Computed values

| Formula | Symmetry | Case | Method | Remark | Result |
|---|---|---|---|---|---|
| calcium selenite (CaSeO₃) | P2₁/c, #14 | -1.5% biaxial strain in the (010) plane | DFT (PBEsol) | - | hole mass (harmonic mean over directions) 3.472 m_e; energy relative to the unstrained cell 2.914 meV/atom; mean in-plane stress, positive in tension -1.976 GPa |
| C₁₀H₁₂N₂Se₄ | P1̄, #2 | - | rVV10 | doubtful | hole mass (harmonic mean over directions) 2.255 m_e |